Calculated properties

Ru(acac)2(CO)2/purge/HCOOH/purge cycle for thermal ALD of Ru on Ru(10-11), doses: 10 Pa for 2 s then 100 Pa for 10 s, with 5 s purges, acac: acetylacetonate / a mean-field microkinetic model on r2SCAN+rVV10//rev-vdW-DF2 (worse than guessing on published processes) (remark: this model missed its lab check; the precursor already loosens a ligand as it lands; the model has no sink for the precursor's carbon, so any that stays limits growth; no sign that the precursor is stable) / highest temperature of the ALD window (scanned from 50 to 400 °C) 400 °C
NiSi grown by thermal ALD on Ni/Si-terminated NiSi(111) with a Ni(EtCp)2 → SiH4 → H2 cycle, doses: 10 Pa for 2 s then 100 Pa for 10 s then 100 Pa for 10 s, with 5 s purges / a mean-field microkinetic model on optB88-vdW//rev-vdW-DF2 (worse than guessing on published processes) (remark: this model missed its lab check; growth from the precursor alone may be false; the model has no sink for the precursor's carbon, so any that stays limits growth; no sign that the precursor is stable; near this end, the deposit may be partly another silicide or the metal) / highest temperature of the ALD window (scanned from 50 to 400 °C) 175 °C
thermal atomic layer deposition of Co on Co(0001) from Co2(CO)8 and O2, with Co2(CO)8 dosed first, doses: 10 Pa for 2 s then 100 Pa for 10 s, with 5 s purges / a mean-field microkinetic model on rev-vdW-DF2 (worse than guessing on published processes) (remark: this model missed its lab check; the growth of metal is probably false, as such processes give oxides; may miss an oxide, with no Hubbard U; the model has no sink for the precursor's carbon, so any that stays limits growth; no sign that the precursor is stable; rests on which adsorbates are assumed to crowd each other; the film may be impure) / highest temperature of the ALD window (scanned from 50 to 400 °C) 50 °C
thermal ALD of Pt on Pt(111) from Pt(CH3)3Cp, then O2, then CH3OH, doses: 10 Pa for 2 s then 100 Pa for 10 s then 100 Pa for 10 s, with 5 s purges / a mean-field microkinetic model on rev-vdW-DF2 (worse than guessing on published processes) (remark: this model missed its lab check; depends on steps whose barriers are unknown; the precursor already loosens a ligand as it lands; the model has no sink for the precursor's carbon, so any that stays limits growth; no sign that the precursor is stable; the precursor may go on decomposing, so the real window may end far lower; the film may be impure) / highest temperature of the ALD window (scanned from 50 to 400 °C) 400 °C
Rh growth on Rh(211) by thermal ALD with (1,3-cyclohexadiene)(ethylcyclopentadienyl)rhodium followed by H2, doses: 10 Pa for 2 s then 100 Pa for 10 s, with 5 s purges, chd: 1,3-cyclohexadiene / a mean-field microkinetic model on r2SCAN+rVV10//rev-vdW-DF2 (worse than guessing on published processes) (remark: this model missed its lab check; every site acts as a step edge in the model; the precursor already loosens a ligand as it lands; the model has no sink for the precursor's carbon, so any that stays limits growth; no sign that the precursor is stable; the slab's lower magnetic state isn't used) / highest temperature of the ALD window (scanned from 50 to 400 °C) 400 °C